Computed values

monoclinic Pt₂Ti₂S₇Se (Cm), on the lattice of Sn2Pt2S7Se
functional: DFT-PBE
mean distance to the nearest neighbour: 2.382 Å
mean distance from the Ti site to its 6 nearest neighbours: 2.549 Å

Li2SbNbO6 (Amm2)
functional: MACE-MPA-0 (machine-learned potential)
lowest optical phonon at the zone centre (negative if imaginary): 37.95 cm⁻¹

orthorhombic ZrPbO₃ (Amm2)
functional: PET-OMat-S (machine-learned potential)
remark: without LO-TO splitting
highest zone-center phonon: 534 cm⁻¹

orthorhombic GeSi₂O₆ (C222), +1% uniaxial strain along [100]
functional: DFT-PBEsol
remark: doubtful
hole mass (harmonic mean over directions): 2.794 m_e